DFT results

Within rev-vdW-DF2, the reaction IrCp(CO)2* + O* → Ir(CO)2* + cyclo[CH(O)CHCHCHCH]* on Ir(111) precovered with 5.0 O per nm² (slab cell with a surface area of 1.61 nm²) (remark: the barrier may be too low, as DFT didn't follow the whole path; DFT didn't follow the whole path) is found to have a length of the breaking Ir-C bond in the transition state of 2.49 Å, a TS C···O distance (bond formation) of 1.44 Å, a ν‡ (magnitude of the imaginary frequency, fixed slab) of 139 1/cm, a Bader charge on the adsorbate in the transition state (net) of -0.28 e and a ZPE(TS) − ZPE(reactant state) of 0.01 eV.